Computed values

- CaCuP in P6₃/mmc: r2SCAN + SOC (remark: The undoped crystal's own electrons and holes change the coefficient by 10 μV/K or more up to 10¹⁹ per cm³ at 300 K, up to 10²⁰ at 600 K and up to 10²⁰ at 900 K, and the second set's often at heavier doping and lower temperature too. Those values hang on the overlap, and on giving electrons and holes the same relaxation time. r2SCAN can close a real gap. HSE06 gives these bands a gap of 0.40 eV) intrinsic S at 300 K 13 μV/K, intrinsic S at 600 K 21 μV/K, intrinsic S at 900 K 24 μV/K
- Al2GeTe in I-42d: HSE06 + SOC intrinsic S at 900 K -131 μV/K